Computed values

According to GGA-PBEsol, MgCuO2 (Pmn21) has a volume of 12 A^3/atom.
According to PBE0@PBE, AuTeI (No. 14) has a calculated energy band gap of 1.9 eV. When it is measured, the optical gap is 0.9 eV (approximate value, spectral reflectance).
According to MACE-MPA-0 (machine-learned potential), In4B2As3Sb3 (C2) has a volume of 26 A^3/atom.
At the WC level, Mg3Se2Te (No. 156) (-1.5% equibiaxial strain in (0001)) shows a volume of 28 A^3/atom.
According to vdW-DF-C09, Ru2Cl3Br3 (No. 38) (+1% uniaxial deformation along [100]) has a volume of 23 A^3/atom.
According to GGA-PBEsol, Cs2ZrF4Br2 (P4/mmm) (+1% uniaxial strain along [001]) has a volume of 26 A^3/atom.
According to GGA-PBEsol, ScIrSi3 (No. 107) has a volume of 16 A^3/atom.
According to GGA-PBEsol, LiSi (Fd-3m) (remark: doubtful) has an average distance from each atom to its closest neighbor of 2.672 Å.
According to GFN1-xTB (tight binding), LiTi2Se4 (No. 227) has a min. optical phonon freq. at Γ (imag. as negative) of 80.93 1/cm.
According to rigid-ion Morse (force field), MgZnSn2O6 (No. 146) (+2% equibiaxial strain in (11-20)) has an E_strain of 6.856 meV per atom and an avg. in-plane stress (+ = tension) of 4.579 GPa.
At the GGA-PBE level, Hf2ZrCN2 (I4/mmm) (-2.4% biaxial strain in the (001) plane, other dimensions held) shows a density of states within about 0.2 eV of the Fermi energy of 0.230 states/eV per atom, an E_strain of 31.70 meV per atom and an avg. in-plane stress (+ = tension) of -18.24 GPa.
According to GGA-PBEsol, K5CuSb2 (No. 166) (-2.4% equibiaxial strain in (0001)) has a CBM effective mass of 0.20 m_e.
According to PET-OMAD-S (machine-learned potential), MgReSbBi (No. 139) (P = 1 GPa) has a volume of 22 A^3/atom.
According to GGA-PBEsol, zinc-blende SnGe (+3% equibiaxial strain in (001)) has a volume of 29 A^3/atom.
According to GGA-PBE, CsSnClI2 (P4/mmm) (at 2 GPa) has a ΔV/V0 of -8.812 %.
According to GGA-PBEsol, InAlPSb (No. 156) (+2.25% biaxial strain in (11-20), no Poisson relaxation) (remark: without LO-TO splitting) has a maximum zone-center phonon frequency (no LO-TO splitting) of 379 1/cm.